a-InGaZnO4 (low density, 5.24 g/cc), O atom (bonded to 1 In, 1 Ga and 1 Zn at 1.81 to 2.29 Å), defect-free, quenched sample 7 by HSE06 on r²SCAN geometries (remark: such values missed their lab check; a learned potential made the glass) → quadrupole coupling C_Q of ¹⁷O 5.27 MHz